Simulation summary

(111)-oriented Ca8Rh surface (Fm-3m), film thickness 12.7 Å / HSE06 hybrid DFT / work function Φ 2.82 eV
magnesium aluminate spinel / evGW0@r²SCAN / theoretical widest gap in the density of states around E_F 8.488 eV / theoretical gap between the highest occupied and lowest unoccupied levels 8.488 eV
Co2Cu2Al (I4/mmm) / HSE06 hybrid DFT (remark: doubtful: the run may have ended in a false, metastable or unconverged electronic or spin state) / near-Fermi-level density of states (DOS, window half-width ≈ 0.2 eV) 0.387 states/eV per atom / spin polarization near the Fermi level -40.08 % / maximum local spin moment 1.651 μB
LaY5Bi6 (C2/m), point defect Te_Bi (site 2 of 2), 1-in-18 replacement / MS1 (remark: doubtful) / near-Fermi-level density of states (DOS, window half-width ≈ 0.4 eV) 0.181 states/eV per atom
(100)-oriented Ba2Cu2O3 surface (C2/m), film thickness 12.9 Å / DFT (PBEsol) / theoretical lowest direct band-gap energy E_dir 1.881 eV
Hf2Zn (I4/mmm), Ta substituting for Hf, 1 in 18 / N12 / near-Fermi-level density of states (DOS, window half-width ≈ 0.4 eV) 0.741 states/eV per atom
(101)-oriented Pt4GaSn surface (P4/mmm), film thickness 13.7 Å / HSE03 / theoretical E_g 0.00 eV
Cu3Sc2InO6 (C2/m) / MACE-MPA-0 (machine-learned potential) / polycrystalline shear wave velocity 2.705 km/s / Debye temperature (elastic) 380.4 K
TiTaC (R3m), neutral point defect V_Ti (site 1 of 2), 24-atom supercell, referenced to the pure elements / HSE06 hybrid DFT (remark: doubtful: it includes the strain energy of another functional's geometry) / E_form 4.31 eV
NiAuSn3 (P21/c), (100) surface, 13.1 Å film / HSE06 hybrid DFT / work function Φ 4.48 eV
Zn2TiO4 (zinc orthotitanate) (Fd-3m), point defect Li_Zn, 1-in-8 replacement / r2SCAN meta-GGA / a 8.409 Å / mean distance between the dopant and its 6 nearest neighbours 2.127 Å / volume change per atom -0.953 %
ScNi7 (P-6m2), neutral point defect V_Ni (site 2 of 3), Sc-rich limit, 24-atom supercell / optB86b-vdW (remark: doubtful: it includes the strain energy of another functional's geometry) / E_form 0.86 eV
Ta2WMo (Fm-3m), vanadium replacing molybdenum, 1-in-8 replacement / rSCAN / near-Fermi-level density of states (DOS, window half-width ≈ 0.4 eV) 0.791 states/eV per atom
CsRbNa2S2 (P4mm) / HSE06 hybrid DFT / atomic volume 29.3 A^3/atom
Zr2WTiTe8 (P-1), Ta substituting for Zr, 1 in 6 / optB88-vdW (remark: doubtful: it includes the strain energy of another functional's geometry) / substitution energy 1.65 eV
Hf3InN (Cmcm), point defect Si_In, 1-in-6 replacement / r2SCAN meta-GGA / a 3.346 Å / cell length b 11.59 Å / unit-cell edge length c 8.949 Å / mean distance between the dopant and its 11 nearest neighbours 2.998 Å / volume change per atom -1.990 %
MgScNi4 (F-43m), point defect Co_Ni, 1-in-16 replacement / r2SCAN meta-GGA / substitution energy 0.46 eV
Zr3IrCoNiAl3 (P3), neutral point defect Ir_Al, 27-atom supercell / r2SCAN meta-GGA / near-Fermi-level density of states (DOS, window half-width ≈ 0.4 eV) 0.605 states/eV per atom
orthorhombic perovskite NaCoF3 / HSE06 hybrid DFT (remark: not the ground state) / ΔE_f -2.69 eV/atom
(101)-oriented NbPd surface (P4/mmm), film thickness 11.5 Å / DFT (PBEsol) / work function Φ 4.74 eV
K2AgAs (Cmcm), point defect Mn_Ag, with 25% manganese / r²SCANh (remark: doubtful) / theoretical widest gap in the density of states around E_F 0.764 eV
(001)-oriented NbRh surface (P21/m), film thickness 9.7 Å / DFT (PBEsol) / near-Fermi-level density of states (DOS, window half-width ≈ 0.2 eV) 0.848 states/eV per atom
HfN (hafnium nitride) (P63/mmc), neutral point defect V_Hf, N-rich limit, 36-atom supercell / PET-MAD-S 1.6 (machine-learned potential) / E_form -0.44 eV
Sr2Co2O5 (Cm), point defect Mn_Co (site 1 of 2), 1-in-8 replacement / vdW-DF2 (remark: doubtful: it includes the strain energy of another functional's geometry) / substitution energy -2.19 eV
Nb3V2C2N3 (P3m1), neutral point defect Vac_Nb (site 3 of 3), 40-atom supercell, referenced to the pure elements / HSE06 hybrid DFT (remark: doubtful: it includes the strain energy of another functional's geometry) / E_form 4.14 eV
(110)-oriented V2Ir3Al surface (P4/mmm), film thickness 5.9 Å / r2SCAN meta-GGA / surface energy 2.92 J m-2
AuSn4Sb2 (C2/m) / PET-OMAD-S (machine-learned potential) / B_0 38 GPa
Ti6RuFe, (100) film, about 11 Å thick ({110} on the underlying tetragonal axes) / AM05 / near-Fermi-level density of states (DOS, window half-width ≈ 0.2 eV) 1.136 states/eV per atom
(010)-oriented Rb2HOCl surface (P21/m), film thickness 8.8 Å / DFT-LDA / E_vac − E_CBM 1.46 eV
CsKSiH6 (F-43m) / SCAN / effective mass of electrons 0.45 m0
(010)-oriented Ag2Te2S surface (C2/m), film thickness 8.5 Å / HSE06 hybrid DFT / near-Fermi-level density of states (DOS, window half-width ≈ 0.2 eV) 0.287 states/eV per atom
(001)-oriented SrLaAu3 surface (Cmcm), film thickness 6.9 Å / HSE06 hybrid DFT / theoretical E_g 0.00 eV